Calculated properties

compound; symmetry; case; functional; remark; result
O-precovered Ru(0001) (0.25 ML, hcp sites, 2×2); -; "Ru atom (in C8H10O2Ru; bonded to 6 C, and to 2 Ru of the surface) of the adsorbed product of the step Ru(dmbd)(CO)3 → Ru(dmbd)(CO)2* + CO* (dmbd = 2,3-dimethylbutadiene), adsorbed at an areal density of 0.99/nm²"; r²SCAN ΔSCF on r²SCAN+rVV10 geometries; "its lab check passed, but had no case like this; the product may have lower forms; less sure for a transition metal in a compound"; "Ru 3d5/2 core-level binding energy (CLBE, Fermi-level reference, aligned to one measured peak) 280.08 eV; binding energy offset of the ruthenium 3d5/2 photoemission peak from the substrate's own peak 0.08 eV; initial-state Ru 3d5/2 chemical shift referenced to the substrate signal -0.40 eV; final-state contribution to the Ru 3d5/2 core-level shift relative to the substrate peak 0.48 eV"
BH2Br(a) → BH2(a) + Br(a) on the Mo(321) facet; -; -; rev-vdW-DF2; this method missed its lab check; "activation energy (E_a) relative to the adsorbed reactant state 0.00 eV; saddle-point energy with respect to the gaseous reactant -2.95 eV"
free pair of neutral helium and gallium atoms; -; lowest state found, E(AB) − E(A) − E(B); scalar-relativistic ωB97M-V; not checked against measurements; "interatomic potential at 0.07 Å 7601.0 eV; interatomic potential at 0.1 Å 4461.5 eV; interatomic potential at 0.125 Å 3120.5 eV; interatomic potential at 0.15 Å 2281.8 eV; interatomic potential at 0.2 Å 1313.6 eV; interatomic potential at 0.25 Å 807.2 eV"
iPr-dad adsorbed on Ni/Si-terminated NiSi(111); -; iPr-dad: 1,4-diisopropyl-1,4-diazabutadiene; RPBE//rev-vdW-DF2; "the same calculation in rev-vdW-DF2 missed its lab check on binding energies; the surface itself rearranges"; "Gibbs adsorption energy within the harmonic approximation at 200 °C and 10 Pa 0.36 eV; Gibbs adsorption energy within the harmonic approximation at 300 °C and 10 Pa 0.70 eV; Gibbs adsorption energy within the harmonic approximation at 400 °C and 10 Pa 1.03 eV"
clean Ge0.875Sn0.125(001)-(2×1) at the in-plane lattice constant of Ge (−1.9% strain); -; reaction BH3(g) → BH2* + H* (dissociative adsorption) at the two atoms of one dimer (bare Ge and bare Ge), cell cross-section 2.56 nm² parallel to the surface; HSE06-D3(BJ)//r²SCAN+rVV10; "not checked against measurements; one random arrangement of the alloy; other bonds change too"; energy of reaction, from isolated reactants to product -1.40 eV
ZrN; Fm-3m; Cl trapped at a vacancy of Zr, Cl next to 6 N and 4 Zr; r²SCAN; -; "minimum Cl-N distance 2.34 angstrom; minimum Cl-Zr distance 2.75 angstrom; off-center displacement of Cl from the vacancy at the nearest ideal Zr site 0.50 angstrom"
diamond cubic elemental silicon; Fd-3m, #227; As(Si)–V(Si), overall spin moment 0 μB when the defect charge is +1, 1 μB when it is 0; r²SCAN; -; "mass-weighted lattice relaxation ΔQ between the +1 and 0 charge states 3.48 amu^½ Å; largest atomic displacement between the +1 and 0 charge states 0.33 angstrom"
gaseous FeBr2; -; name: iron dibromide; ωB97M-V//ωB97X-D3(BJ); -; "Fe 3d contribution to the orbital occupied by the extra electron at the optimized anion geometry 64 %; Fe 4s contribution to the orbital occupied by the extra electron at the optimized anion geometry 34 %; √⟨r²⟩ of the excess-electron orbital at the anion's equilibrium structure 1.4 angstrom"
amorphous 1:3:6 indium-gallium-zinc oxide; -; "Zn atom (bonded to 5 O; to 4 O without the defect; 2.52 Å from the defect) at interstitial H (charge -1; as a hydroxyl; nearest metals Ga at 2.3 Å, Zn at 2.4 Å, Zn at 2.5 Å, Zn at 2.6 Å and Zn at 2.6 Å)"; LAK on r²SCAN geometries; "such values missed their lab check; a learned potential made the glass; metals trap two of the electrons, and in HSE06 such forms are almost never as stable as charge +1; includes a lasting rearrangement of the glass"; ⁶⁷Zn NMR quadrupolar coupling parameter C_Q 13.0 MHz
amorphous 1:3:2 indium-gallium-zinc oxide; -; "In atom (bonded to 5 O; 3.80 Å from the defect) at an O vacancy holding one H (charge +1; as H on metal; the missing O was bonded to 2 In, 1 Ga and 1 Zn; nearest metals Ga at 1.7 Å, In at 2.1 Å, In at 2.6 Å, Zn at 2.6 Å and Ga at 3.7 Å)"; r²SCAN; "such values missed their lab check, which had only other elements; a learned potential made the glass; the sign means little, as η is near 1"; "¹¹⁵In quadrupolar coupling constant C_Q -258 MHz; electric field gradient asymmetry parameter 0.97"
CCHCHC(C)CHC(a) → CCHCHCCHC(a) + C(a) on the iridium (111) surface; -; -; harmonic transition-state theory on rev-vdW-DF2; "this method missed its lab check on barriers; the saddle is mainly another motion than the bond's breaking"; "200 °C forward rate constant, log10(k/s⁻¹) -2.2; 300 °C forward rate constant, log10(k/s⁻¹) 0.4; 400 °C forward rate constant, log10(k/s⁻¹) 2.3; 300 °C reverse rate constant per site at unit coverages, log10(k/s⁻¹) 0.5"
Ga_S in free-standing monolayer 2H-WS2; -; -; HSE; such sites, shapes and spins missed their lab check; "total spin moment, charge state -1 2 Bohr magnetons; nearest-neighbour Ga–W distance in charge state -1 3.06 angstrom; Bader charge on Ga (q = -1) 0.33 e; total spin moment, charge state -2 1 Bohr magnetons; nearest-neighbour Ga–W distance in charge state -2 2.61 angstrom; Bader charge on Ga (q = -2) 0.18 e"